Calculations on Ti2Rh2CoCuAl2 [#115] with PBEsol+DMFT yield a largest lasting moment of a d shell in the paramagnet of 0.656 μB and a largest instantaneous moment of a d shell of 1.570 μB. With HISS, we obtain for the Cl_{O} defect (next to 1 Ge) in melilite-type Ba2MgGe2O7 (1 in 14) a calculated widest gap near the Fermi level of 3.619 eV, a calculated gap between filled and empty levels of 1.856 eV, a net spin moment of the cell of 1 μB and a largest spin moment on one atom of 0.144 μB. Calculations on the Ga_{Sc}⁰ defect (14-fold site) in Sc5Ga2Si [#69] (32-atom cell, from the pure elements) with MS0 (remark: doubtful: it includes the strain energy of another functional's geometry) yield a formation energy of -0.04 eV. With HSE, we obtain for the Ti3Ta2Ru4Co(110) surface [#99] (4.3 Å film) a density of states within about 0.2 eV of the Fermi level of 0.626 states/eV per atom. With r²SCAN, we obtain for In2GaAs2Sb [#164] a lattice constant a of 3.969 Å and a lattice constant c of 10.25 Å. With HSE, we obtain for the In_{Cu}⁰ defect in AgCu4In [#216] (24-atom cell, from the pure elements) (remark: doubtful: it includes the strain energy of another functional's geometry) a formation energy of 0.35 eV. With GGA-PBEsol, we obtain for the Hg_{Ga} defect in wolframite-type GaTaO4 [#13] (1 in 4) (remark: doubtful: the moment doesn't fit the electron count, so bands are partly filled on this k-mesh) a net spin moment of the cell of 0.718 μB and a largest spin moment on one atom of 0.159 μB. Calculations on the In_{Sn} defect (site 2 of 3) in Sn3PtS3Se5 [#156] (1 in 9) with rVV10 yield a substitution energy of -0.08 eV. With GGA-PBEsol, we obtain for orthorhombic Cu2GeSe3 a density of states within about 0.2 eV of the Fermi level of 0.156 states/eV per atom. With HSE, we obtain for the Va_{N}⁰ defect (site 4 of 6) in Zr2Ti3NbN6 [#25] (48-atom cell) a density of states within about 0.4 eV of the Fermi level of 0.313 states/eV per atom. With r²SCAN, we obtain for the ordered Ba1.5Sr1.5Mg(010) surface [#71] (8.9 Å film) a density of states within about 0.2 eV of the Fermi level of 1.275 states/eV per atom. With HSE, we obtain for a neutral Pd interstitial in Pd3AuSn2Sb6 [R-3] (24-atom cell, from the pure elements) (remark: doubtful: it includes the strain energy of another functional's geometry) a formation energy of -0.01 eV.